Computed values

an O vacancy near the interface of monoclinic ZrO2(001) on amorphous SiO2 (distance from interface 2 into m-ZrO2: 1.8 Å, site bonded to 3 zirconium atoms) was studied in TASK (remark: one site in one model; shallow levels aren't counted), where its stable charge state with the Fermi level at the VBM of monoclinic ZrO2 equals 2 e and its stable charge with the Fermi level at the CBM of monoclinic ZrO2 equals -2 e.